Crystal, Symmetry, Functional, Incompressibility [GPa]
Mg3ZrCu4, R-3m, GGA-PBEsol, 89
monoclinic InAu4Cu4, Cm, PET-MAD-S 1.6 (machine-learned potential), 114